Calculated properties

CHC adsorbed on Rh(111) with a precoverage of 6.0 CO nm⁻², supercell area of 1.01 nm² by rev-vdW-DF2 → shortest interfacial C–Rh bond, adsorbate C to surface Rh 1.93 angstrom, adsorbate C–C bond length 1.37 angstrom, r(C–H) within the adsorbate 1.09 angstrom